[r²SCAN] 4H-CSi, nearest-neighbor B_C–N_C pair, 4H, q = 0, sites: C (4 Si at 1.89 Å) and C (4 Si at 1.88–1.90 Å) (remark: such values missed their lab check): initial-state C 1s binding-energy shift from the perfect crystal (mean over 2 atoms 3.4 Å from the defect's centre) = 0.19 eV, initial-state C 1s binding-energy shift from the perfect crystal (one atom 3.8 Å from the defect's centre) = 0.17 eV, initial-state C 1s binding-energy shift from the perfect crystal (mean over 2 atoms 4.0 Å from the defect's centre) = 0.18 eV, initial-state C 1s binding-energy shift from the perfect crystal (mean over 2 atoms 4.4 Å from the defect's centre) = 0.18 eV